Formula; Case; Theory; Remark; Product-state bond length of the newly formed Hf–O bond [Å]
amorphous SiO₂ with 4.1×10¹⁴ OH/cm²; reaction O-H* + Hf(NEtMe)4 → O-Hf(NEtMe)3* + HNEtMe (first ligand exchange), 1.45 nm² surface cell; r2SCAN+rVV10; one patch of a glass that a learned potential made; 1.97